BiNbO4 (P-1), substitutional silicon impurity at the bismuth site (6-fold site), 1 out of 4; DFT-r2SCAN; M_tot per cell 1 μ_B; maximum site-projected spin moment 0.153 μ_B
Co2NiPd2 (R3m); EAM (force field); K0 170 GPa
Al4As3Sb (I-42m), Bi substituting for Sb, 1 in 4; DFT-r2SCAN; substitutional energy 0.64 eV
Mg2N2Zn (C2/m), neutral interstitial copper atom, relative to the pure elements, supercell of 40 atoms; optB86b-vdW (remark: doubtful: it includes the strain energy of another functional's geometry); energy of formation 1.96 eV
CaAl2S2Se2 (Cccm), neutral S-on-Se antisite, 56-atom cell; mTASK; calculated largest eigenvalue gap in the neighborhood of the Fermi level 5.296 eV; calculated highest occupied to lowest unoccupied eigenvalue gap 5.296 eV
YZn2Ge2 (Cmcm), (110) surface, 7.8 Å film; DFT-PBEsol; surface energy per unit area 1.25 J m-2
Ti2InAl (P4/mmm), Mo substituting for Ti, 1 in 16; DFT-r2SCAN; N(E) within ~0.4 eV of EF 0.722 states/eV per atom
Hf5S3Se5Te2 (P3m1), Br substituting for Se (site 2 of 5), 1 in 15; r2SCAN+D3(BJ); substitutional energy 0.07 eV
GaAl7N4P4 (Cm), neutral P vacancy (site 4 of 4), 48-atom cell; DFT-PBEsol (remark: doubtful: the moment doesn't fit the electron count, so bands are partly filled on this k-mesh); M_tot per cell 0.756 μ_B; maximum site-projected spin moment 0.082 μ_B
O3SrTi(11-20) slab (R-3), 8.0 Å thick layer; DFT-HSE06; ⟨dNN⟩ 1.950 Å; slab thickness d between the centres of the outermost atoms 7.537 Å; shortest interatomic contact 1.756 Å
θ-Al2O3 (C2/m), P substituting for O (site 1 of 3), 1 in 36; r2SCAN+rVV10 (remark: doubtful: the cell isn't fully relaxed); M_tot per cell 1 μ_B; maximum site-projected spin moment 0.375 μ_B
Co4Sb2Sc(100) slab (P4_2/mnm), 3.6 Å thick layer; DFT (LDA); magnetic moment 0.89 μ_B/atom
NbV4Zr (F-43m), substitutional hafnium impurity at the zirconium site, 1 out of 4; DFT-PBEsol; substitutional energy -0.16 eV
Cd3Hg2STe4 (P1), (010) surface, 4.5 Å film; vdW-DF2; EA 4.14 eV
AlGa5In2P6Sb2 (Cm); vdW-DF2 (remark: doubtful: it includes the strain energy of another functional's geometry); ΔEf -0.21 eV atom⁻¹
Nb3Ru4Ta(110) slab (P4/mmm), 4.3 Å thick layer; HSE12s; N(E) within ~0.2 eV of EF 0.747 states/eV per atom
Ba4FN2 (R-3m), substitutional arsenic impurity at the nitrogen site, 1 out of 8; DFT-r2SCAN; a-axis lattice constant 4.083 Å; c 43.09 Å; ⟨dNN⟩ (dopant site, 6-fold coordination) 3.035 Å; ΔV/V (per-atom volumes) 4.838 %
Al2AuCu3(001) slab (I4_1/amd), 5.7 Å thick layer; r2SCAN+rVV10 (remark: doubtful); work function Φ 4.61 eV
Hf2Pt2AlSb (I-42d); DFT-r2SCAN; elastic tensor component C33 231.4 GPa; elastic tensor component C44 81.72 GPa; Hill-averaged Poisson ratio 0.298; polycrystalline longitudinal elastic wave velocity vl 4.534 km s⁻¹; speed of sound (shear waves, polycrystal) 2.433 km s⁻¹; θD^el 296.0 K
Hf3Ta3Zr2V (R3); PET-OMat-S (machine-learned potential); speed of sound (shear waves, polycrystal) 1.599 km s⁻¹; θD^el 197.6 K
Ni5PPt6 (Immm); DFT-PBEsol; ΔEf -0.13 eV atom⁻¹
Ni2PdPt(11-20) slab (R-3m), 5.3 Å thick layer; EAM (force field); surface energy per unit area 1.94 J m-2
As4CdIn4Se(11-20) slab (R3m), 8.6 Å thick layer; SOGGA; EA 4.04 eV
AlTi2Zn(110) slab (P4/mmm), 9.9 Å thick layer; DFT (LDA); work function Φ 3.67 eV
Ge3N8Sn3 (Imm2); rev-vdW-DF2; hole effective mass mh* harmonically averaged over directions 0.772 mₑ
Li8OS3 (Pm-3m); DFT-PBEsol; ω_max(Γ) of the simulation cell 575.3 1/cm
orthorhombic-I ZrO2 (Pbca), (010) surface, 15.1 Å film; HISS; calculated band gap 5.88 eV; vs experiment: bulk ZrO2 (phase not stated): band gap 5.8 eV (indirect)
InMgPdZr (F-43m); DFT-r2SCAN; a-axis lattice constant 6.762 Å; mass density 7.236 g/cc; ⟨dNN⟩ 2.928 Å; mean Pd–neighbor distance (8 nearest neighbors) 2.928 Å
AlCaCu (P31m), substitutional gallium impurity at the aluminum site, 1 out of 9; DFT-PBEsol; substitutional energy -0.21 eV
CaCd2La (Fm-3m), substitutional scandium impurity at the calcium site, dopant: Sc, 25%; TPSS; N(E) within ~0.4 eV of EF 0.803 states/eV per atom
Al7As6Sb (R3m), neutral arsenic self-interstitial, relative to the pure elements, supercell of 42 atoms; DFT-r2SCAN; energy of formation 2.99 eV
InScSe3Zn(110) slab (Cmcm), 7.5 Å thick layer; optPBE-vdW; ionization potential 5.55 eV